First-principles data

Pd3S2 (space group R32, No. 155), (10-14) facet by r²SCAN -> vacuum work function 5.37 eV
Ce3GeTe2 (space group C2/m, No. 12), (130) facet by r²SCAN -> vacuum work function 3.34 eV
Ti3Cu2O (space group P4_132, No. 213), (100) facet by r2SCAN+rVV10 -> vacuum work function 3.85 eV
TaNb4Ge3 (space group I4/mcm, No. 140), (111) facet by r²SCAN -> vacuum work function 4.23 eV
CsCl-type RuSi (space group Pm-3m, No. 221), (100) facet by r²SCAN -> vacuum work function 4.67 eV
Ni3Sn-type La3Al (space group P6_3/mmc, No. 194), (11-20) facet by r²SCAN -> vacuum work function 2.58 eV
Ag6MoCl12 (space group R-3, No. 148), (01-12) facet by r²SCAN -> vacuum work function 6.53 eV
Mn3Al2B2 (space group P2/m), (001) surface by r²SCAN -> vacuum work function 4.22 eV